{"formula": "wurtzite AlN", "sg": "P63mc", "case": "interstitial Co, charge -1", "xc": "PBEsol", "remark": "from a small supercell, whose images affect the defect strongly", "smallest eigenvalue of the on-site force-constant matrix of Co [eV/Å²]": 16.1, "intermediate principal value of the onsite force-constant tensor Φii of the cobalt atom [eV/Å²]": 18.2, "on-site force constant of Co along the stiffest direction [eV/Å²]": 18.3}